Simulation summary

RPBE on rescaled rev-vdW-DF2 geometries predicts that N in place of one Rh atom in the top plane of the Rh(100) surface (N relaxes off the site) (remark: the same calculation in rev-vdW-DF2 missed its lab check on pure metals) has a substitutional impurity formation energy (μ_N set by gaseous NH3 minus 3/2 H2, μ_Rh by bulk solid Rh) of 1.23 eV and an energy change on moving the impurity to this site from an equivalent site 3.7 Å below the surface of -2.52 eV.